formula; symmetry; theory; tuned share of exact exchange at short range [%]; spread of the Wannier function that it's tuned on [Å²]
zinc-blende InP; -; an optimally tuned hybrid (PBE-based); 21.8; 3.82
vacancy-ordered double perovskite Cs2SnBr6; Fm-3m; an optimally tuned hybrid (PBE-based); 41.3; 2.63
As₂Bi₄S₃; No. 164; an optimally tuned hybrid (PBE-based); 17.4; 6.66
AgK₂P; No. 63; an optimally tuned hybrid (PBE-based); 23.1; 3.85
CuRbS₄Y₂; No. 63; an optimally tuned hybrid (PBE-based); 33.9; 2.27
BiS₃Sb; No. 62; an optimally tuned hybrid (PBE-based); 20.3; 2.77
Ba₅O₆Sr; No. 12; an optimally tuned hybrid (PBE-based); 24.2; 1.73
Cu₂O₂Pb; No. 15; an optimally tuned hybrid (PBE-based); 26.5; 1.14